Computed values

At the DFT (r2SCAN) level, Pd8ZnSb2 [Immm] shows a resistivity–mean free path product along the worst axis of 20.6 ×10⁻¹⁶ Ω m².
At the DFT (r2SCAN) level, Ca2Pd [I4/mcm] shows a mean Bader effective charge Q_B of Ca of 1.14 e and a mean Bader effective charge Q_B of Pd of -2.11 e.